Simulation summary

Crystal	Case	Theory	Remark	B 1s BE (vs. E_vac of the adsorbate-free surface, one-point calibration to experiment) [eV]
clean GaAs(110) slab	B atom (bonded to 3 Cl, and to As of the surface) of intact adsorbed BCl3, areal coverage of 0.74 per square nanometer	PBEsol ΔSCF on r2SCAN+rVV10 geometries	its lab check passed, but had no case like this	197.06
hexagonal La2O3 with a bare (0001) surface	B atom (in B2H6; bonded to 4 H, and to La of the surface) of reacted B2H6 (rearranged), areal coverage of 0.83 per square nanometer	PBEsol ΔSCF on r2SCAN+rVV10 geometries	its lab check passed, but had no case like this; other products may be lower; a little less sure, as it converged slowly	193.09